Formula	System	Theory	Remark	Result
AlN(0001) with 75% of the surface Al atoms bearing NH2 and 25% bearing NH3	reaction N-H* + Hf(NMe2)4 → N-Hf(NMe2)3* + HNMe2 (Hf(NMe2)4 = tetrakis(dimethylamido)hafnium), at a gas pressure of 10 Pa, in a 1.00 nm² simulation cell	transition-state theory on r2SCAN+rVV10	this method missed its lab check on sticking probabilities; crowded by its periodic images; includes a surface proton's move; the polar slab has an unscreened field	base-10 logarithm of the per-site net rate in s⁻¹ at 150 °C, assuming no competing reactions -4.1; base-10 logarithm of the per-site net rate in s⁻¹ at 250 °C, assuming no competing reactions -4.2; base-10 logarithm of the per-site net rate in s⁻¹ at 350 °C, assuming no competing reactions -4.2; base-10 logarithm of the per-site net rate in s⁻¹ at 450 °C, assuming no competing reactions -4.1
clean Mo(110)	reaction MoO2Cl2 → MoO2Cl* + Cl* at a full inhibitor layer of methanethiol (bound by MeSH → CH3S* + ½ H2; 7.8 per nm²), at a gas pressure of 10 Pa, in a 1.54 nm² simulation cell	transition-state theory on optB88-vdW//r2SCAN+rVV10	not checked against measurements; a product has no bond to the surface, and might desorb; an inhibitor lifts off the surface, over an unknown barrier; an unconfirmed saddle; includes a rearrangement of the surface; the adsorbed precursor is ionized, so this holds only at about one per cell; the inhibitors move aside, over an unknown barrier; the product can fall back, so it assumes a further step that takes 1 s; with estimated vibrations	base-10 logarithm of the per-site net rate in s⁻¹ at 250 °C, assuming no competing reactions -5.9; base-10 logarithm of the per-site net rate in s⁻¹ at 400 °C, assuming no competing reactions -7.7; base-10 logarithm of the per-site net rate in s⁻¹ at 550 °C, assuming no competing reactions -8.9
amorphous SiO2 with 4.1×10¹⁴ OH/cm²	reaction O-H* + HfCpCl3 → O-Hf(C5H5)Cl2* + HCl (HfCpCl3 = trichloro(cyclopentadienyl)hafnium) at a full inhibitor layer of acetic acid (bound by AcOH + OH* → C2H3O2* + H2O; 3.4 per nm²), at a gas pressure of 10 Pa, in a 1.45 nm² simulation cell	transition-state theory on rev-vdW-DF2//r2SCAN+rVV10	not checked against measurements; an unconfirmed saddle; one patch of a glass that a learned potential made; the separated products may be too high; the slab has a lower form; with estimated vibrations	base-10 logarithm of the per-site net rate in s⁻¹ at 150 °C, assuming no competing reactions -12.0; base-10 logarithm of the per-site net rate in s⁻¹ at 250 °C, assuming no competing reactions -10.2; base-10 logarithm of the per-site net rate in s⁻¹ at 350 °C, assuming no competing reactions -8.9
2×1-reconstructed Ge(100) with both atoms of each dimer terminated by one H apiece	reaction Ge-H* + SiH3Cl → Ge-Cl* + SiH4, at a gas pressure of 10 Pa, in a 1.28 nm² simulation cell	transition-state theory on optB88-vdW//r2SCAN+rVV10	r2SCAN+rVV10 missed its lab check on sticking probabilities; a lower path may exist	base-10 logarithm of the per-site net rate in s⁻¹ at 150 °C, assuming no competing reactions -11.6; base-10 logarithm of the per-site net rate in s⁻¹ at 250 °C, assuming no competing reactions -9.1; base-10 logarithm of the per-site net rate in s⁻¹ at 350 °C, assuming no competing reactions -7.3; base-10 logarithm of the per-site net rate in s⁻¹ at 450 °C, assuming no competing reactions -6.0
clean Cu(111)	reaction [C2H5O]* + MoCl5 → Cl* + [C2H5O]MoCl4* at a full inhibitor layer of ethanol (bound by EtOH → C2H5O* + ½ H2; 4.7 per nm²), at a gas pressure of 10 Pa, in a 1.48 nm² simulation cell	transition-state theory on r2SCAN+rVV10	not checked against measurements; no saddle was found; the product can fall back, so it assumes a further step that takes 1 s; the products lie above the transition state; with estimated vibrations	base-10 logarithm of the per-site net rate in s⁻¹ at 250 °C, assuming no competing reactions -1.1; base-10 logarithm of the per-site net rate in s⁻¹ at 400 °C, assuming no competing reactions -0.8; base-10 logarithm of the per-site net rate in s⁻¹ at 550 °C, assuming no competing reactions -0.6
amorphous TiO2 with 4.1×10¹⁴ OH/cm²	reaction O-[C3H9Si]* + Ti(NMe2)4 → O-Ti(NMe2)3* + [C3H9Si]NMe2 (Ti(NMe2)4 = tetrakis(dimethylamido)titanium) at a full inhibitor layer of (dimethylamino)trimethylsilane (bound by SiMe3(NMe2) + H* → SiC3H9* + C2H7N; 3.4 per nm²), less one molecule per cell,, at a gas pressure of 10 Pa, in a 1.46 nm² simulation cell	transition-state theory on HSE06-D3(BJ)//r2SCAN+rVV10	not checked against measurements; one patch of a glass that a learned potential made; with estimated vibrations	base-10 logarithm of the per-site net rate in s⁻¹ at 150 °C, assuming no competing reactions -22.4; base-10 logarithm of the per-site net rate in s⁻¹ at 250 °C, assuming no competing reactions -18.9; base-10 logarithm of the per-site net rate in s⁻¹ at 350 °C, assuming no competing reactions -16.6
amorphous Si3N4 with surface densities of 4.3 NH2 and 4.3 NH per nm²	reaction N-H* + HfCp(OMe)3 → N-Hf(OMe)3* + CpH (HfCp(OMe)3 = (cyclopentadienyl)trimethoxohafnium), at a gas pressure of 10 Pa, in a 1.16 nm² simulation cell	transition-state theory on ωB97M-V//r2SCAN+rVV10	r2SCAN+rVV10 missed its lab check on sticking probabilities; its edge-sharing tetrahedra may be unusually reactive; one patch of a glass that a learned potential made; the slab has a lower form; with estimated vibrations	base-10 logarithm of the per-site net rate in s⁻¹ at 150 °C, assuming no competing reactions -6.6; base-10 logarithm of the per-site net rate in s⁻¹ at 250 °C, assuming no competing reactions -6.4; base-10 logarithm of the per-site net rate in s⁻¹ at 350 °C, assuming no competing reactions -6.2; base-10 logarithm of the per-site net rate in s⁻¹ at 450 °C, assuming no competing reactions -6.1
bare TiN(100) surface	reaction Mo(NtBu)2(NMe2)2 → Mo(NtBu)2(NMe2)* + NMe2* (Mo(NtBu)2(NMe2)2 = bis(tert-butylimido)bis(dimethylamido)molybdenum) at a full inhibitor layer of butanethiol (bound by BuSH → C4H9S* + ½ H2; 5.6 per nm²), at a gas pressure of 10 Pa, in a 1.78 nm² simulation cell	transition-state theory on rev-vdW-DF2//r2SCAN+rVV10	not checked against measurements; a surface atom is drawn up, over an unknown barrier; from a constrained structure, not a true saddle; its electronic state is in doubt; the final products' energy is unknown; the reference layer relaxed to a lower form; with estimated vibrations	base-10 logarithm of the per-site net rate in s⁻¹ at 150 °C, assuming no competing reactions -78.8; base-10 logarithm of the per-site net rate in s⁻¹ at 250 °C, assuming no competing reactions -65.1; base-10 logarithm of the per-site net rate in s⁻¹ at 350 °C, assuming no competing reactions -55.8
bare W(110)	reaction Hf(NMe2)4 → Hf(NMe2)3* + NMe2* (Hf(NMe2)4 = tetrakis(dimethylamido)hafnium) at a full inhibitor layer of chlorotrimethylsilane (bound by SiMe3Cl → SiC3H9* + Cl*; 2.0 per nm²), 1.48 nm² cell, gas at 10 Pa	transition-state theory on rev-vdW-DF2//r2SCAN+rVV10	not checked against measurements; a product has no bond to the surface, and might desorb; from a constrained structure, not a true saddle; the inhibitors move aside, over an unknown barrier; the product can fall back, so it assumes a further step that takes 1 s; with estimated vibrations	base-10 logarithm of the per-site net rate in s⁻¹ at 150 °C, assuming no competing reactions -8.6; base-10 logarithm of the per-site net rate in s⁻¹ at 250 °C, assuming no competing reactions -9.9; base-10 logarithm of the per-site net rate in s⁻¹ at 350 °C, assuming no competing reactions -11.4
amorphous RuO2 film on Ru(0001) bearing 3.8 OH/nm² (model of the native oxide on Ru)	reaction H2 → H* + H*, at a gas pressure of 10 Pa, in a 1.57 nm² simulation cell	transition-state theory on optB88-vdW//r2SCAN+rVV10	r2SCAN+rVV10 missed its lab check on barriers; its electronic state is in doubt; one patch of a glass that a learned potential made; the product can fall back, so it assumes a further step that takes 1 s; with estimated vibrations	base-10 logarithm of the per-site net rate in s⁻¹ at 150 °C, assuming no competing reactions -6.1; base-10 logarithm of the per-site net rate in s⁻¹ at 250 °C, assuming no competing reactions -7.2; base-10 logarithm of the per-site net rate in s⁻¹ at 350 °C, assuming no competing reactions -8.0; base-10 logarithm of the per-site net rate in s⁻¹ at 450 °C, assuming no competing reactions -8.6
amorphous Al2O3 with 7.2×10¹⁴ OH/cm²	reaction Mo(CO)6 → Mo(CO)5* + CO at a full inhibitor layer of butylphosphonic acid (bound by BuPO3H2 + OH* → PC4H10O3* + H2O; 5.4 per nm²), at a gas pressure of 10 Pa, in a 1.11 nm² simulation cell	transition-state theory on r2SCAN+rVV10	not checked against measurements; a structure isn't fully relaxed; from a constrained structure, not a true saddle; one patch of a glass that a learned potential made; the final products' energy is unknown; the reference layer relaxed to a lower form; the slab has a lower form; with estimated vibrations	base-10 logarithm of the per-site net rate in s⁻¹ at 150 °C, assuming no competing reactions -139.4; base-10 logarithm of the per-site net rate in s⁻¹ at 250 °C, assuming no competing reactions -112.9; base-10 logarithm of the per-site net rate in s⁻¹ at 350 °C, assuming no competing reactions -94.8
bare Ru(0001)	reaction [C4H9S]* + MoO2Cl2 → Cl* + [C4H9S]MoO2Cl* at a full inhibitor layer of butanethiol (bound by BuSH → C4H9S* + ½ H2; 5.7 per nm²), 1.57 nm² cell, gas at 10 Pa	transition-state theory on optB88-vdW//r2SCAN+rVV10	not checked against measurements; from a constrained structure, not a true saddle; the separated products may be too high; the top may be a constrained point on the way into the layer; with estimated vibrations	base-10 logarithm of the per-site net rate in s⁻¹ at 250 °C, assuming no competing reactions -20.3; base-10 logarithm of the per-site net rate in s⁻¹ at 400 °C, assuming no competing reactions -15.9; base-10 logarithm of the per-site net rate in s⁻¹ at 550 °C, assuming no competing reactions -13.0
bare Pt(111)	reaction Ru(chd)(CO)3 → RuC9H8O3* (in which its Ru-C bond parts; Ru(chd)(CO)3 = tricarbonyl(1,3-cyclohexadiene)ruthenium), 1.07 nm² cell, gas at 10 Pa	transition-state theory on r2SCAN+rVV10	this method missed its lab check on sticking probabilities; its electronic state is in doubt; the adsorbed molecule has a nearly broken bond; the saddle may be that of another motion; with estimated vibrations	base-10 logarithm of the per-site net rate in s⁻¹ at 150 °C, assuming no competing reactions -16.0; base-10 logarithm of the per-site net rate in s⁻¹ at 250 °C, assuming no competing reactions -10.5; base-10 logarithm of the per-site net rate in s⁻¹ at 350 °C, assuming no competing reactions -6.7; base-10 logarithm of the per-site net rate in s⁻¹ at 450 °C, assuming no competing reactions -4.0
hydroxylated monoclinic ZrO2(-111), with 4.5 bridging OH per nm²	reaction O-H* + HfCl4 → O-HfCl3* + HCl at a full inhibitor layer of acetylacetone (enol) (bound by Hacac + OH* → C5H7O2* + H2O; 3.0 per nm²), 1.33 nm² cell, gas at 10 Pa	transition-state theory on rev-vdW-DF2//r2SCAN+rVV10	not checked against measurements; from a constrained structure, not a true saddle; with estimated vibrations	base-10 logarithm of the per-site net rate in s⁻¹ at 150 °C, assuming no competing reactions -7.1; base-10 logarithm of the per-site net rate in s⁻¹ at 250 °C, assuming no competing reactions -5.8; base-10 logarithm of the per-site net rate in s⁻¹ at 350 °C, assuming no competing reactions -4.9
amorphous HfO2 with 6.7×10¹⁴ OH/cm²	reaction [C4H10N]* + HfCp(NMe2)3 → NMe2* + [C4H10N]Hf(C5H5)(NMe2)2 (HfCp(NMe2)3 = (cyclopentadienyl)tris(dimethylamido)hafnium) at a full inhibitor layer of butylamine (bound by BuNH2 + OH* → C4H10N* + H2O; 4.2 per nm²), less one molecule per cell,, at a gas pressure of 10 Pa, in a 1.19 nm² simulation cell	transition-state theory on ωB97M-V//r2SCAN+rVV10	not checked against measurements; from a constrained structure, not a true saddle; in the adsorbed product the ligand only bridges to the surface; one patch of a glass that a learned potential made; the constraint may raise the top; with estimated vibrations	base-10 logarithm of the per-site net rate in s⁻¹ at 150 °C, assuming no competing reactions -9.1; base-10 logarithm of the per-site net rate in s⁻¹ at 250 °C, assuming no competing reactions -8.8; base-10 logarithm of the per-site net rate in s⁻¹ at 350 °C, assuming no competing reactions -8.5
amorphous Ta2O5 with 4.7 OH per nm²	reaction O-H* + MoO2Cl2 → O-MoO2Cl* + HCl at a full inhibitor layer of aniline (bound by aniline + OH* → C6H6N* + H2O; 3.9 per nm²), less one molecule per cell,, 1.27 nm² cell, gas at 10 Pa	transition-state theory on rev-vdW-DF2//r2SCAN+rVV10	not checked against measurements; one patch of a glass that a learned potential made; the slab has a lower form; with estimated vibrations	base-10 logarithm of the per-site net rate in s⁻¹ at 250 °C, assuming no competing reactions -2.0; base-10 logarithm of the per-site net rate in s⁻¹ at 400 °C, assuming no competing reactions -1.7; base-10 logarithm of the per-site net rate in s⁻¹ at 550 °C, assuming no competing reactions -1.4
amorphous WO3 with 4.1 OH per nm² (a model of tungsten's native oxide)	reaction [C4H9O3P]H* + Ru(EtCp)2 → [C4H9O3P]Ru(EtCp)* + EtCpH (Ru(EtCp)2 = bis(ethylcyclopentadienyl)ruthenium) at a full inhibitor layer of butylphosphonic acid (bound by BuPO3H2 + OH* → PC4H10O3* + H2O; 1.4 per nm²), 1.46 nm² cell, gas at 10 Pa	transition-state theory on optB88-vdW//r2SCAN+rVV10	not checked against measurements; its electronic state is in doubt; may be too low, as electrons probably enter the slab's coarsely sampled conduction band; one patch of a glass that a learned potential made; with estimated vibrations	base-10 logarithm of the per-site net rate in s⁻¹ at 150 °C, assuming no competing reactions -15.7; base-10 logarithm of the per-site net rate in s⁻¹ at 250 °C, assuming no competing reactions -12.1; base-10 logarithm of the per-site net rate in s⁻¹ at 350 °C, assuming no competing reactions -10.2